Calculated properties

* TiGe₃C₄ [P3m1]: GFN1-xTB (tight binding) lowest optical phonon at the zone centre (negative if imaginary) 86.79 cm⁻¹